First-principles data

rev-vdW-DF2 run on saddle-point configuration for an inward O hop at the Si-terminated CoSi2(111) surface, the most weakly bound atom of an adsorbed layer of 4.0 O atoms/nm² (2 per cell), with the others left on the surface, between its most stable site up to 2.58 Å deep and that 2.58 to 5.16 Å deep finished: distance from O to the nearest Si = 1.70 Å